Calculated properties

crystal, space group, method, result
Zr-Pd-Pt compound Zr6PdPt, I4/mmm, DFT (r2SCAN), ωp 3.49 eV; root-mean-square Fermi velocity 3.69 ×10⁵ m/s; product of electrical resistivity ρ and carrier mean free path λ 16.3 ×10⁻¹⁶ Ω m²; lowest plasma frequency ωp 3.05 eV; Drude plasma energy (maximum over directions) 3.70 eV; resistivity–mean free path product along the best axis 14.6 ×10⁻¹⁶ Ω m²
Nb-Al compound NbAl12, Im-3, DFT (r2SCAN), occupation n_4d per Nb atom 4.9; occupied Nb 4d band center relative to the Fermi level -2.04 eV; occupation n_3p per Al atom 2.0; occupied Al 3p band center relative to the Fermi level -3.68 eV
cobalt gold selenide (CoAuSe4), P2/m, DFT (r2SCAN), Im ε_inter at ħω = 3 eV 14; Im ε_inter at ħω = 5 eV 5.9
Hf-Pd-Cu compound Hf2PdCu3, P4mm, DFT (r2SCAN), Curie–Weiss temperature 51 K
Ca-Pt compound CaPt, P63/mmc, DFT (r2SCAN), elastic shear modulus 30.7 GPa; Young's modulus (Y) 80.7 GPa; Poisson's ratio 0.31; volumetric mass density 8.11 g/cm3; bulk modulus 69.2 GPa; elastic anisotropy (universal index) 0.34
titanium tantalum germanide (Ti2Ta3Ge3), P63/mcm, DFT (r2SCAN), Im ε_inter at ħω = 3 eV 14; Im ε_inter at ħω = 5 eV 11
CuAgAu2, Pmm2, DFT (r2SCAN), ρλ figure of merit along the worst transport axis 10.1 ×10⁻¹⁶ Ω m²
La-Rh-Al compound La2RhAl3, R-3m, DFT (r2SCAN), bandwidth of hyperbolic dispersion 0.00 eV; avg. Im ε_inter for λ from 800 to 2500 nm 48